At the rev-vdW-DF2//r2SCAN+rVV10 level, the reaction [C6H5O3P]H* + MoCl5 → [C6H5O3P]MoCl4* + HCl at a full inhibitor layer of phenylphosphonic acid (bound by PhPO3H2 + OH* → PC6H6O3* + H2O; 3.6 per nm²) on amorphous Al$_{2}$O$_{3}$ with 7.2 OH per 100 Å² of surface (1.11 nm² supercell) (remark: not checked against measurements; a chelated product may be lower; one patch of a glass that a learned potential made; the slab has a lower form) shows a reaction energy from the separated reactants to the separated products of 0.66 eV.
At the r2SCAN+rVV10 level, the reaction O-H* + Ru(cymene)(chd) → O-Ru(chd)(cymene·H)* (Ru(cymene)(chd) = (1,3-cyclohexadiene)(p-cymene)ruthenium) on amorphous MoO3 with 4.1 OH per nm² (a model of molybdenum's native oxide) (1.46 nm² cell) (remark: not checked against measurements; a structure isn't fully relaxed; one patch of a glass that a learned potential made) shows an adsorbed-product state energy with respect to the isolated reactants (with annealing of the surface) of -0.96 eV.
According to RPBE//r2SCAN+rVV10, the reaction RuCp2 → Ru(C5H5)* + C5H5* (RuCp2 = bis(cyclopentadienyl)ruthenium) on 1 ML H(fcc)/Ru(0001) (1.01 nm² supercell) (remark: not checked against measurements) has an adsorbed-product state energy with respect to the isolated reactants (with annealing of the surface) of 2.05 eV.
According to RPBE//r2SCAN+rVV10, the reaction Si(nPr)(OMe)3 → C6H15O3Si* + H* (by C-H scission, with the H going to the surface's N; Si(nPr)(OMe)3 = trimethoxy(propyl)silane) on bare cubic TaN(100), distorted (1.54 nm² supercell) (remark: not checked against measurements; a structure isn't fully relaxed; its electronic state is in doubt; the ideal slab's distortion is peculiar to this cell) has a ΔE, separated reactants → adsorbed products of 0.37 eV.
According to HSE06-D3(BJ)//r2SCAN+rVV10, the reaction O-H* + Cu(dmap)2 → O-Cu(dmap)* + Hdmap (Cu(dmap)2 = bis(1-dimethylamino-2-propoxo)copper) at a full inhibitor layer of (dimethylamino)trimethylsilane (bound by SiMe3(NMe2) + H* → SiC3H9* + C2H7N; 2.8 per nm²), less one molecule per cell, on amorphous SiO$_{2}$ with 4.1 OH per 100 Å² of surface (1.45 nm² supercell) (remark: not checked against measurements; one patch of a glass that a learned potential made; the slab has a lower form) has a reaction energy from the separated reactants to the separated products of 0.21 eV.
According to rev-vdW-DF2//r2SCAN+rVV10, the reaction Ru(CO)3(tmm·H)* + H2 → Ru(CO)2(tmm·H)(H2)* + CO on amorphous WO3 with 4.1 OH per nm² (a model of tungsten's native oxide), carrying the product of O-H* + Ru(tmm)(CO)3 → O-Ru(CO)3(tmm·H)* (1.46 nm² supercell) (remark: not checked against measurements; one patch of a glass that a learned potential made) has a reaction energy from the separated reactants to the separated products of 1.56 eV.
According to optB88-vdW//r2SCAN+rVV10, the reaction Mo(CO)6 → Mo(CO)5* + CO* at a full inhibitor layer of isopropanol (bound by iPrOH → C3H7O* + ½ H2; 5.0 per nm²), less one molecule per cell, on bare TiN(100) (1.78 nm² cell) (remark: not checked against measurements) has a ΔE, separated reactants → adsorbed products of 0.57 eV.
According to rev-vdW-DF2//r2SCAN+rVV10, the reaction O-H* + Mo(NMe2)4 → O-Mo(NMe2)3* + HNMe2 (Mo(NMe2)4 = tetrakis(dimethylamido)molybdenum) on amorphous RuO$_{2}$ film on Ru(0001) bearing 3.8 OH/nm² (model of the native oxide on Ru) (1.57 nm² supercell) (remark: not checked against measurements; its electronic state is in doubt; one patch of a glass that a learned potential made) has a ΔE, separated reactants → adsorbed products of -3.57 eV, a reaction energy from the separated reactants to the separated products of -3.14 eV, an overall reaction energy, separated reactants to separated products (annealed surface) of -3.43 eV and an energy required to desorb the gaseous product of 0.43 eV.
According to HSE06-D3(BJ)//r2SCAN+rVV10, the reaction O-[C5H10F3Si]* + Hf(NMe2)4 → O-Hf(NMe2)3* + [C5H10F3Si]NMe2 (Hf(NMe2)4 = tetrakis(dimethylamido)hafnium) at a full inhibitor layer of (dimethylamino)dimethyl(3,3,3-trifluoropropyl)silane (bound by SiMe2(C2H4CF3)(NMe2) + H* → SiC5H10F3* + C2H7N; 1.7 per nm²), less one molecule per cell, on amorphous HfO$_{2}$ with 6.7 OH per 100 Å² of surface (1.19 nm² supercell) (remark: not checked against measurements; one patch of a glass that a learned potential made) has a ΔE, separated reactants → adsorbed products of -1.42 eV.
At the r2SCAN+rVV10 level, the reaction [C4H9S]* + Co(CO)3(NO) → [C4H9S]Co(CO)2(NO)* + CO at a full inhibitor layer of butanethiol (bound by BuSH → C4H9S* + ½ H2; 6.1 per nm²), less one molecule per cell, on bare Cu(111) surface (1.48 nm² supercell) (remark: not checked against measurements) shows a ΔE, separated reactants → adsorbed products of 0.53 eV and a reaction energy from the separated reactants to the separated products of 0.59 eV.
At the optB88-vdW//r2SCAN+rVV10 level, the reaction Si-H* + MoCl5 → Si-Cl* + MoHCl4 on dimerized Si(100)-(2×1) slab bearing one NH$_{2}$ per dimer along one side of the row and one H per dimer along the other (1.18 nm² supercell) (remark: not checked against measurements) shows a ΔE, separated reactants → adsorbed products of -0.95 eV, a reaction energy from the separated reactants to the separated products of -0.25 eV and an energy required to desorb the gaseous product of 0.70 eV.
At the optB88-vdW//r2SCAN+rVV10 level, the reaction N-H* + HfCl4 → N-HfCl3* + HCl at a full inhibitor layer of (3-aminopropyl)triethoxysilane (bound by APTES → SiC9H22NO3* + H*; 1.7 per nm²) on a-Si$_{3}$N$_{4}$ with an areal density of 4.3 per nm² for NH$_{2}$ and 4.3 per nm² for NH (1.16 nm² supercell) (remark: not checked against measurements; its edge-sharing tetrahedra may be unusually reactive; one patch of a glass that a learned potential made; other bonds change too; the reference layer relaxed to a lower form; the slab has a lower form) shows a ΔE, separated reactants → adsorbed products of -0.97 eV and a reaction energy from the separated reactants to the separated products of -0.11 eV.
According to HSE06-D3(BJ)//r2SCAN+rVV10, the reaction Ge-H* + aniline → Ge-NHPh* + H2 on Ge(100)-(2×1) with H-Ge-Ge-H surface dimers (one H per dimer atom) (1.28 nm² supercell) (remark: not checked against measurements) has a ΔE, separated reactants → adsorbed products of -0.13 eV, a reaction energy from the separated reactants to the separated products of -0.05 eV and an energy required to desorb the gaseous product of 0.08 eV.
At the rev-vdW-DF2//r2SCAN+rVV10 level, the reaction Si-H* + SiH3Cl → Si-SiH3* + HCl on H-covered Si$_{0.5}$Ge$_{0.5}$(100)-(2×1) in which both atoms of every dimer carry one H each (1.22 nm² supercell) (remark: not checked against measurements; one random arrangement of the alloy) shows a ΔE, separated reactants → adsorbed products of 0.46 eV, a reaction energy from the separated reactants to the separated products of 0.54 eV and an energy required to desorb the gaseous product of 0.08 eV.
At the r2SCAN+rVV10 level, the reaction Mo(CO)3(cht·H)* + H2 → Mo(CO)2(cht·H)(H2)* + CO on amorphous TiO2 with 4.1 OH per nm², functionalized through O-H* + Mo(cht)(CO)3 → O-Mo(CO)3(cht·H)*, cht = cycloheptatriene (surface cell area 1.46 nm²) (remark: not checked against measurements; one patch of a glass that a learned potential made) shows a ΔE, separated reactants → adsorbed products of 0.61 eV, a reaction energy from the separated reactants to the separated products of 1.02 eV and an energy required to desorb the gaseous product of 0.41 eV.
At the r2SCAN+rVV10 level, the reaction Ru(PhEt)(Et-chd·H)* + H2 → RuH(PhEt)(Et-chd·H)* + H* (with that H on an atom that held the fragment) on hydroxylated monoclinic ZrO2(-111), with 4.5 bridging OH per nm², carrying the product of O-H* + Ru(PhEt)(Et-chd) → O-Ru(PhEt)(Et-chd·H)* (1.33 nm² supercell) (remark: not checked against measurements; the reference surface relaxed to a lower form; the surface rearranged as it relaxed) shows an adsorbed-product state energy with respect to the isolated reactants (with annealing of the surface) of -0.35 eV.
At the optB88-vdW//r2SCAN+rVV10 level, the reaction O-H* + Hf(MeCp)2Me(OMe) → O-Hf(MeCp)2Me* + MeOH (Hf(MeCp)2Me(OMe) = methoxo(methyl)bis(methylcyclopentadienyl)hafnium) on OH/4H-SiC(0001) (one OH on every first-layer Si) (0.98 nm² supercell) (remark: not checked against measurements; on the hexagonally stacked one of this polytype's two terraces) shows a reaction energy from the separated reactants to the separated products of 0.52 eV.
According to rev-vdW-DF2//r2SCAN+rVV10, the reaction [C4H9S]* + HfCl4 → Cl* + [C4H9S]HfCl3 at a full inhibitor layer of butanethiol (bound by BuSH → C4H9S* + ½ H2; 5.7 per nm²) on bare Ir(111) surface (1.59 nm² supercell) (remark: not checked against measurements) has a ΔE, separated reactants → adsorbed products of 0.93 eV and a reaction energy from the separated reactants to the separated products of 1.47 eV.
At the rev-vdW-DF2//r2SCAN+rVV10 level, the reaction Al(iBu)3 → Al(iBu)2* + iBu* (Al(iBu)3 = triisobutylaluminium) at a full inhibitor layer of aniline (bound by aniline → C6H6N* + ½ H2; 2.7 per nm²), less one molecule per cell, on bare W(110) surface (1.48 nm² supercell) (remark: not checked against measurements) shows a ΔE, separated reactants → adsorbed products of -1.49 eV.
According to RPBE//r2SCAN+rVV10, the reaction C2H3O2* → C2H2O + HO* at a full inhibitor layer of acetic acid (bound by AcOH → C2H3O2* + ½ H2; 7.2 per nm²) on bare Pt(111) surface (1.67 nm² supercell) (remark: r2SCAN+rVV10 missed its lab check on layers' densities and losses; other bonds change too; the products may lie far above their lowest places) has a reaction energy before product desorption of 1.32 eV.
According to r2SCAN+rVV10, the reaction MoCl5 → MoCl4* + Cl* at a full inhibitor layer of pinacolborane (bound by HBpin → BC6H12O2* + ½ H2; 2.6 per nm²), less one molecule per cell, on bare Mo(110) (1.54 nm² cell) (remark: not checked against measurements; other bonds change too) has a ΔE, separated reactants → adsorbed products of -7.91 eV.
At the r2SCAN+rVV10 level, the reaction O-[C3H9Si]* + Ru(EtCp)2 → O-Ru(EtCp)* + [C3H9Si]EtCp (Ru(EtCp)2 = bis(ethylcyclopentadienyl)ruthenium) at a full inhibitor layer of (dimethylamino)trimethylsilane (bound by SiMe3(NMe2) + H* → SiC3H9* + C2H7N; 2.8 per nm²), less one molecule per cell, on native oxide of Co metal (wurtzite CoO(0001) model, 5.7 bridging OH groups per nm²) (1.40 nm² supercell) (remark: not checked against measurements) shows a ΔE, separated reactants → adsorbed products of 2.41 eV and a reaction energy from the separated reactants to the separated products of 3.06 eV.
According to HSE06-D3(BJ)//r2SCAN+rVV10, the reaction O-[C5H13O2Si]* + MoCl5 → O-MoCl4* + [C5H13O2Si]Cl at a full inhibitor layer of trimethoxy(propyl)silane (bound by Si(nPr)(OMe)3 + H* → SiC5H13O2* + CH4O; 1.6 per nm²), less one molecule per cell, on amorphous Ta$_{2}$O$_{5}$ with 4.7 OH per 100 Å² of surface (1.27 nm² supercell) (remark: not checked against measurements; one patch of a glass that a learned potential made; other bonds change too; the slab has a lower form) has a ΔE, separated reactants → adsorbed products of -1.17 eV and a reaction energy from the separated reactants to the separated products of -0.12 eV.
At the r2SCAN+rVV10 level, the reaction MoCl5 → MoCl4* + Cl* at a full inhibitor layer of ethanol (bound by EtOH → C2H5O* + H*; 5.1 per nm²) on clean (001) surface of C54-TiSi$_{2}$ (1.57 nm² supercell) (remark: not checked against measurements; the inhibitors move aside, over an unknown barrier; the slab has a lower form) shows a ΔE, separated reactants → adsorbed products of -2.24 eV.